LiTiAlGa (space group Pmm2); r²SCAN; length of lattice vector a: 3.811 Å; lattice parameter b: 3.979 Å; lattice parameter c: 7.974 Å; ρ: 4.162 g/cm^3; mean nearest-neighbor separation: 2.738 Å; mean bond length at the Li site for 12-fold coordination: 2.776 Å
Pd$_{2}$Au$_{5}$Ag (space group Pbam), Cd substituting for Ag ($\mathrm{Cd_{Ag}}$), sublattice concentration 1/4; r²SCAN; length of lattice vector a: 5.767 Å; lattice parameter b: 11.51 Å; lattice parameter c: 4.058 Å; average of the 12 shortest interatomic distances from the doping site: 2.879 Å; relative change in volume per atom: 0.368 %
trigonal PuGa$_{3}$, Sn substituting for Ga ($\mathrm{Sn_{Ga}}$) (site 2 of 2), sublattice concentration 1/24; GGA-PBEsol; length of lattice vector a: 6.038 Å; lattice parameter c: 28.34 Å; average of the 12 shortest interatomic distances from the doping site: 2.999 Å; relative change in volume per atom: 1.458 %
CdZn3SeTe3 (space group R3m), Bi substituting for Te (site 3 of 3), 1 in 12; r²SCAN; length of lattice vector a: 4.320 Å; lattice parameter c: 42.70 Å; average of the 4 shortest interatomic distances from the doping site: 2.681 Å; relative change in volume per atom: 0.445 %
Mg$_{2}$Cd$_{3}$Se$_{4}$Te (space group Cm); GGA-PBEsol; length of lattice vector a: 7.498 Å; lattice parameter b: 4.337 Å; lattice parameter c: 17.86 Å; ρ: 4.789 g/cm^3; mean nearest-neighbor separation: 2.627 Å; mean bond length at the Cd site for 4-fold coordination: 2.645 Å
Pd$_{4}$Au$_{3}$In$_{2}$ (space group C2/m); r²SCAN; length of lattice vector a: 8.489 Å; lattice parameter b: 4.228 Å; lattice parameter c: 8.575 Å; ρ: 13.67 g/cm^3; mean nearest-neighbor separation: 2.776 Å; lattice angle β of the conventional cell: 100.4 degrees
Zr2V3Ir (space group P63/mmc); r²SCAN; length of lattice vector a: 5.194 Å; lattice parameter c: 8.475 Å
Rh$_{2}$AgSi (space group P4/mmm), Ge substituting for Si ($\mathrm{Ge_{Si}}$), sublattice concentration 1/8; r²SCAN; length of lattice vector a: 2.882 Å; lattice parameter c: 6.810 Å; average of the 8 shortest interatomic distances from the doping site: 2.490 Å; relative change in volume per atom: 0.562 %
ScCoC$_{2}$ (space group P4/nmm); r²SCAN; length of lattice vector a: 3.339 Å; lattice parameter c: 7.174 Å; ρ: 5.313 g/cm^3; mean nearest-neighbor separation: 1.754 Å; mean bond length at the Co site for 4-fold coordination: 1.986 Å; vs expt.: a = 3.334, c = 7.292 Å (PbFCl-type or UCoC2-type structure)
ordered In$_{0.875}$Ga$_{0.125}$As (space group I$\bar{4}$m2), Al substituting for In ($\mathrm{Al_{In}}$) (site 3 of 3), sublattice concentration 1/14; GGA-PBEsol; length of lattice vector a: 8.514 Å; lattice parameter c: 11.99 Å; average of the 4 shortest interatomic distances from the doping site: 2.474 Å; relative change in volume per atom: -1.365 %
BeHg$_{3}$S$_{4}$ (space group P$\bar{4}$3m); HSE; length of lattice vector a: 5.646 Å; ρ: 6.819 g/cm^3; mean nearest-neighbor separation: 2.301 Å; mean bond length at the Be site for 4-fold coordination: 2.145 Å
ordered Mg$_{0.25}$Hg$_{0.75}$Te (space group Pmn2$_{1}$); r²SCAN; length of lattice vector a: 9.244 Å; lattice parameter b: 7.999 Å; lattice parameter c: 7.594 Å
SrMgRh2Ge2 (space group P4mm); r²SCAN; length of lattice vector a: 4.098 Å; lattice parameter c: 7.357 Å
spinel GeCu$_{2}$O$_{4}$, Cl substituting for O ($\mathrm{Cl_{O}}$), sublattice concentration 1/16; r²SCAN; length of lattice vector a: 5.642 Å; lattice parameter c: 10.14 Å; average of the 3 shortest interatomic distances from the doping site: 2.284 Å; relative change in volume per atom: 6.251 %
chalcopyrite AgAlSe2 (space group I-42d), Ni substituting for Ag, 1 in 8; r²SCAN; length of lattice vector a: 5.954 Å; lattice parameter c: 10.89 Å; average of the 4 shortest interatomic distances from the doping site: 2.460 Å; relative change in volume per atom: -1.790 %
MnIn$_{2}$GeO$_{6}$ (space group R3), Ga substituting for Mn ($\mathrm{Ga_{Mn}}$), sublattice concentration 1/4; r²SCAN; length of lattice vector a: 5.315 Å; lattice parameter c: 14.04 Å; average of the 3 shortest interatomic distances from the doping site: 1.921 Å; relative change in volume per atom: -0.113 %
Ca$_{2}$Mn$_{2}$O$_{2}$SSe (space group P1), Fe substituting for Mn ($\mathrm{Fe_{Mn}}$) (9-fold site), sublattice concentration 1/8; HSE; length of lattice vector a: 5.878 Å; lattice parameter b: 7.043 Å; lattice parameter c: 7.653 Å; average of the 2 shortest interatomic distances from the doping site: 1.906 Å; relative change in volume per atom: -0.359 %
SnGe2Si2 (space group C2/m); HSE; length of lattice vector a: 21.07 Å; lattice parameter b: 4.069 Å; lattice parameter c: 5.741 Å; ρ: 4.489 g/cm^3; mean nearest-neighbor separation: 2.428 Å; lattice angle β of the conventional cell: 105.8 degrees
Ca$_{3}$GeS$_{4}$ (space group Pmm2); r²SCAN; length of lattice vector a: 3.964 Å; lattice parameter b: 11.34 Å; lattice parameter c: 4.047 Å
MgTa$_{2}$O$_{6}$ (space group P4$_{2}$/mnm), Bi substituting for Mg ($\mathrm{Bi_{Mg}}$), sublattice concentration 1/4; r²SCAN; length of lattice vector a: 4.788 Å; lattice parameter c: 9.349 Å; average of the 6 shortest interatomic distances from the doping site: 2.276 Å; relative change in volume per atom: 4.500 %
Zn$_{2}$GeO$_{4}$ (space group I4$_{1}$/amd), Si substituting for Ge ($\mathrm{Si_{Ge}}$), sublattice concentration 1/4; r²SCAN; length of lattice vector a: 5.868 Å; lattice parameter c: 8.299 Å; average of the 4 shortest interatomic distances from the doping site: 1.666 Å; relative change in volume per atom: -1.678 %
InAlN2 (space group Pm); r²SCAN; length of lattice vector a: 7.864 Å; lattice parameter b: 3.297 Å; lattice parameter c: 7.930 Å; lattice angle β of the conventional cell: 93.56 degrees
MgPbSnS$_{3}$ (space group P3m1); GGA-PBEsol; length of lattice vector a: 3.966 Å; lattice parameter c: 9.864 Å; ρ: 5.516 g/cm^3; mean nearest-neighbor separation: 2.770 Å; shortest interatomic contact: 2.660 Å
Ti$_{2}$V$_{3}$W (space group R$\bar{3}$m); r²SCAN; length of lattice vector a: 5.110 Å; lattice parameter c: 12.21 Å; ρ: 7.804 g/cm^3; mean nearest-neighbor separation: 2.654 Å; mean bond length at the Ti site for 16-fold coordination: 3.004 Å